DFT results

ordered Mg0.25Hg0.75S (space group R3m, No. 160), ε_[1-100] = -1%, uniaxial
functional: HSE06
calculated band gap: 0.95 eV

Ti2Fe2Co2AlGa (space group P-4m2)
functional: PBEsol
lowest optical phonon at the zone centre (negative if imaginary): 182.4 cm⁻¹

NaTbSe2 (space group R-3m)
functional: MACE-MPA-0 (machine-learned potential)
volume: 26.4 Å³/atom

K2AgYb3S6 (space group C2/m)
functional: HSE06
remark: doubtful: a missing or small moment may come from starting with too little spin, or none
density of states within about 0.4 eV of the Fermi level: 0.594 states/eV per atom

Au1 Sr4 Zn3 (space group Pmm2, No. 25)
functional: PBEsol
remark: without LO-TO splitting
top optical phonon: 159 cm-1

In4 Pd2 Sc3 (space group P-6, No. 174)
functional: PET-OMAD-S (machine-learned potential)
shear modulus (Hill average): 40.64 GPa
Young's modulus (Hill average): 105.3 GPa
elastic constant C11: 148.1 GPa
elastic constant C12: 59.36 GPa
elastic constant C13: 71.13 GPa
elastic constant C33: 91.24 GPa

Ge1 Nb1 Ta1 (space group I4/mmm, No. 139)
functional: PBEsol+DMFT
largest lasting moment of a d shell in the paramagnet: 0.100 μB
largest instantaneous moment of a d shell: 1.742 μB
mass enhancement of the quasiparticles: 1.090

La1 Zn2 (space group Imma, No. 74), -1.5% isotropic strain within the (010) plane
functional: PBEsol
density of states within about 0.2 eV of the Fermi level: 0.768 states/eV per atom
energy relative to the unstrained cell: 3.353 meV/atom